monoclinic Cr<sub>2</sub>GaNaO<sub>4</sub> (P2<sub>1</sub>/m) by r2SCAN+U → largest site-resolved magnetic moment 2.45 μB, magnetic polarization J 0.00 T, energy change from FM to the most stable non-FM ordering -17 meV per magnetic atom
rhombohedral LiN<sub>2</sub>O<sub>6</sub>Rb (R-3) by HSE06 → calculated E<sub>g</sub>^dir 4.64 eV
Ti6MnSb (Pm-3) by PBEsol → shear modulus G 45 GPa, elastic modulus (E) 119 GPa
orthorhombic HgK<sub>2</sub>Sn (Cmcm) by r2SCAN+rVV10 → net magnetization 0.00 μB per atom
orthorhombic CuScSe<sub>3</sub>Sr (Cmcm) by r2SCAN+rVV10 → average volume per atom 22.3 A^3/atom
Si3As2S3 (C2) by r2SCAN → D<sub>calc</sub> 3.10 g/cm^3, E<sub>compound</sub> − E<sub>competing</sub> phases 61 meV per atom, cohesive energy (E<sub>coh</sub>) 4.00 eV/atom
trigonal CuSbSeTe (P3m1) by r2SCAN+rVV10 → average volume per atom 25.7 A^3/atom
Be4As2S (P42/nmc), (116) surface by r2SCAN+rVV10 → ionization potential (IP) 5.21 eV